Computed values

r2SCAN+rVV10 predicts that a free-standing (101) film of 5 cation layers cut from tetragonal (P42/nmc) Hf0.5Zr0.5O2 (indexed on a 3.6 × 3.6 × 5.2 Å cell, Hf and Zr in alternate planes, with 4 × (O added as a peroxide) on each face per 45 Å² cell) (remark: not checked against measurements; it may have no barrier to the lower form; only metastable) has a mean Bader charge of peroxide O bound to 3 cations (at the face with the higher vacuum level) of -0.79 e.